Computed values

Crystal; System; Theory; Remark; Energy relative to Ab Ba stacking [meV per unit cell]; Distance from the top atomic plane of the lower layer to the bottom atomic plane of the upper layer [Å]
antiparallel bilayer of BN in Ab Ac stacking; sites lettered from the bottom, anions in capitals; optB86b-vdW; "not checked against measurements; sensitive to the choice of valence shells"; 24.18; 3.515